DFT results

Q: What does r2SCAN+rVV10 give for MgHg2Te3 (P3m1)?
A: The elastic shear modulus is 13 GPa and the Young's modulus is 36 GPa.

Task: estimate the DFT-r2SCAN result for Sr4Ga3Si (Pmm2).
Answer: volume per atom 30.3 Å3/atom